First-principles data

r2SCAN+D3(BJ) run on PoSbBr (space group P3m1), 2D sheet, 4-layer finished: cleavage energy E_cl = 0.6 J m-2
DFT-LDA run on TiNiZnIn (space group F-43m) (remark: doubtful: it includes the strain energy of another functional's geometry) finished: formation enthalpy = -0.2 eV/atom
PET-MAD-S 1.6 (machine-learned potential) run on Pd4SiP (space group I41/amd) finished: C44 = 51.06 GPa, Hill-averaged Poisson ratio = 0.358, isotropic aggregate V_P = 4.744 km s⁻¹, speed of sound (shear waves, polycrystal) = 2.231 km s⁻¹, Debye characteristic temperature from elastic data = 301.3 K
HSEsol run on Sr3PdSn3Bi2 (space group P31m), Sn(Bi)[0], 27 atoms/cell finished: D(E) averaged from about 0.4 eV below to about 0.4 eV above E_F = 0.387 states/eV per atom
r²SCAN run on Y3Cu2Zn4 (space group C2/m) finished: a-axis lattice constant = 10.43 Å, length of lattice vector b = 4.317 Å, unit cell dimension c = 8.324 Å, density ρ = 6.225 g/cm^3, mean NN distance = 2.672 Å, β (conventional cell) = 111.1 deg
HLE17 run on SnGe11 (space group C2), Sb(Ge) (site 4 of 6), 1/22 substitution finished: calculated HOMO-LUMO gap = 0.000 eV
r2SCAN+rVV10 run on RuNi5 (space group Pmmn), (010) surface plane, 3.7 Å thick film finished: total magnetic moment per atom = 1.1 μB/atom
r²SCAN run on Pb3S2Se (space group P21/m), (010) surface plane, 6.0 Å thick film finished: mean NN distance = 2.697 Å, vertical distance between the film's topmost and bottommost nuclei = 2.892 Å, shortest interatomic distance = 2.653 Å